First-principles data

formula & system & method & remark & energy of the segregated solute minus that of the solute on a substitutional site in bulk CoSi2 [eV] \\
\hline
B substituting for Si at the Σ11 (113)[1-10] symmetric tilt grain boundary in fluorite CoSi2 & substituting for Si 1.6 Å from the boundary plane, one solute atom per 0.94 nm² & r²SCAN & not checked against measurements & -0.39 \\